CCSD(T)//ωB97X-D3(BJ) gives the gas-phase dissociative electron attachment e⁻ + InMe2(iBu) → InMe(iBu)⁻ + CH3 (remark: not checked against measurements) a 0 K thermochemical threshold energy of 1.33 eV. PBE0-D3(BJ)//ωB97X-D3(BJ) predicts that the gas-phase dissociative electron attachment e⁻ + Nb(O)H(OiPr)2 → NbH(OiPr)2⁻ + O (remark: not checked against measurements; a ground state's spin is unsure) has a 0 K thermochemical threshold energy of 7.31 eV. CCSD(T)//ωB97X-D3(BJ) gives the gas-phase dissociative ionization e⁻ + BMe3(SMe2) → BMe3⁺ + Me2S + 2 e⁻ (remark: not checked against measurements) a 0 K thermochemical threshold energy of 10.28 eV. r²SCAN-D4//ωB97X-D3(BJ) predicts that the gas-phase dissociative ionization e⁻ + Hf(NH2)2(NMe2) → Hf(NH2)2 + NMe2⁺ (rearranged) + 2 e⁻ (remark: not checked against measurements; the spin-orbit correction may lower a closed shell slightly too much) has a 0 K thermochemical threshold energy of 10.10 eV. CCSD(T)//ωB97X-D3(BJ) gives the gas-phase ion-pair formation e⁻ + AlCl2(NMe2) → AlCl2⁻ + NMe2⁺ (rearranged) + e⁻ (remark: not checked against measurements) a 0 K thermochemical threshold energy of 7.46 eV. r²SCAN-D4//ωB97X-D3(BJ) predicts that the gas-phase ion-pair formation e⁻ + HfCl2(NMe2)2 → HfCl2(NMe2)⁻ + NMe2⁺ (rearranged) + e⁻ (remark: not checked against measurements) has a 0 K thermochemical threshold energy of 9.28 eV. r²SCAN-D4//ωB97X-D3(BJ) predicts that the gas-phase dissociative electron attachment e⁻ + VCpF → VF⁻ + Cp (remark: not checked against measurements) has a 0 K thermochemical threshold energy of 3.80 eV. ωB97M-V//ωB97X-D3(BJ) gives the gas-phase dissociative electron attachment e⁻ + SbH2(OSiMe3) → SbH(OSiMe3)⁻ + H (remark: not checked against measurements) a 0 K thermochemical threshold energy of 1.33 eV. B2GP-PLYP-D3(BJ)//ωB97X-D3(BJ) predicts that the gas-phase dissociative electron attachment e⁻ + Ti(SiMe3)(OMe)3 → Ti(OMe)3 + SiMe3⁻ (remark: not checked against measurements) has a 0 K thermochemical threshold energy of 1.40 eV. B2GP-PLYP-D3(BJ)//ωB97X-D3(BJ) predicts that the gas-phase dissociative electron attachment e⁻ + MoCl4(thf)2 → MoCl3(thf)2⁻ + Cl (thf: tetrahydrofuran) (remark: not checked against measurements) has a 0 K thermochemical threshold energy of 1.69 eV. CCSD(T)//ωB97X-D3(BJ) predicts that the gas-phase dissociative electron attachment e⁻ + Hf(NMe2)(OEt) → Hf(OEt) + NMe2⁻ (remark: not checked against measurements) has a 0 K thermochemical threshold energy of 3.46 eV. PBE0-D3(BJ)//ωB97X-D3(BJ) gives the gas-phase dissociative electron attachment e⁻ + Ti(CH2tBu)Cl3 → Ti(CH2tBu)Cl2⁻ (rearranged) + Cl (remark: not checked against measurements) a 0 K thermochemical threshold energy of 2.62 eV. B2GP-PLYP-D3(BJ)//ωB97X-D3(BJ) gives electron ionization of gaseous Cr(CO)5(PF3) with neutral loss of Cr(CO)4(PF3) to leave CO⁺ and 2 free electrons (remark: not checked against measurements) a 0 K thermochemical threshold energy of 16.15 eV. r²SCAN-D4//ωB97X-D3(BJ) gives the gas-phase ion-pair formation e⁻ + Cr(CO)4(SMe2) → Cr(CO)4⁻ + Me2S⁺ + e⁻ (remark: not checked against measurements) a 0 K thermochemical threshold energy of 7.99 eV. CCSD(T)//ωB97X-D3(BJ) gives the gas-phase ion-pair formation e⁻ + SbMe2(OiPr) → SbMe(OiPr)⁺ + CH3⁻ + e⁻ (remark: not checked against measurements) a 0 K thermochemical threshold energy of 9.47 eV. B2GP-PLYP-D3(BJ)//ωB97X-D3(BJ) gives the gas-phase dissociative ionization e⁻ + Nb(O)HEt2 → Nb(O)Et2 + H⁺ + 2 e⁻ (remark: not checked against measurements) a 0 K thermochemical threshold energy of 16.60 eV. B2GP-PLYP-D3(BJ)//ωB97X-D3(BJ) predicts that the gas-phase ion-pair formation e⁻ + Mg(NMe2)2 → Mg(NMe2)⁻ + NMe2⁺ (rearranged) + e⁻ (remark: not checked against measurements) has a 0 K thermochemical threshold energy of 7.49 eV. ωB97M-V//ωB97X-D3(BJ) gives the gas-phase dissociative ionization e⁻ + InMe2(SMe) → InMe2 + SMe⁺ (rearranged) + 2 e⁻ (remark: not checked against measurements) a 0 K thermochemical threshold energy of 10.99 eV. PBE0-D3(BJ)//ωB97X-D3(BJ) gives the gas-phase dissociative ionization e⁻ + Pt(vtms)(CO)2 → Pt(vtms)(CO)⁺ + CO + 2 e⁻ (vtms: vinyltrimethylsilane) (remark: not checked against measurements) a 0 K thermochemical threshold energy of 9.44 eV. CCSD(T)//ωB97X-D3(BJ) gives the gas-phase dissociative ionization e⁻ + YCl2(NHtBu) → YCl(NHtBu) + Cl⁺ + 2 e⁻ (remark: not checked against measurements) a 0 K thermochemical threshold energy of 18.28 eV. PBE0-D3(BJ)//ωB97X-D3(BJ) predicts that the gas-phase dissociative ionization e⁻ + Cu(acac)(py) → Cu(py) + acac⁺ (rearranged) + 2 e⁻ (acac: acetylacetonato, py: pyridine) (remark: not checked against measurements) has a 0 K thermochemical threshold energy of 12.38 eV. PBE0-D3(BJ)//ωB97X-D3(BJ) gives the gas-phase dissociative ionization e⁻ + B(SMe)3 → B(SMe)2 + SMe⁺ (rearranged) + 2 e⁻ (remark: not checked against measurements) a 0 K thermochemical threshold energy of 12.13 eV. CCSD(T)//ωB97X-D3(BJ) gives the gas-phase dissociative electron attachment e⁻ + ZnCpCl → ZnCp⁻ + Cl (remark: not checked against measurements) a 0 K thermochemical threshold energy of 2.69 eV. PBE0-D3(BJ)//ωB97X-D3(BJ) gives the gas-phase electron-impact dissociative ionization Co(OAc)3 + e⁻ → OAc⁺ (rearranged) + Co(OAc)2 + 2e⁻ (remark: not checked against measurements) a 0 K thermochemical threshold energy of 9.77 eV.